{"compound": "Ti2TaGe2", "space_group": "P4/mbm", "method": "WC", "calculated band gap [eV]": 0.00}
{"compound": "trigonal ordered In₀.₅Ga₀.₅As₀.₅Sb₀.₅(112̄0) slab", "space_group": "P3m1, #156", "system": "8.6 Å thin film", "method": "r2SCAN", "ionization energy [eV]": 5.11}
{"compound": "ordered Hf₀.₅Ti₀.₅VO₄", "system": "(100)-oriented film, about 10 Å thick, orientation given in the ordered crystal's axes, with sulfur in place of the outermost oxygen", "method": "r2SCAN", "density of states within about 0.2 eV of the Fermi level [states/eV per atom]": 0.285, "spin polarisation near the Fermi level [%]": 86.87, "largest spin moment on one atom [μB]": 1.377}
{"compound": "NbMo2Se4Te2", "system": "W substituting for Mo (next to 6 Se) in a sheet, 1 in 6", "method": "r2SCAN", "remark": "doubtful: the cells may differ in a second way, such as a distortion that only some of them made, so their differences needn't come from the stated change", "lattice constant a [Å]": 3.391, "lattice constant b [Å]": 17.93, "height between the outermost atoms [Å]": 3.950, "change in area per atom [%]": 0.823}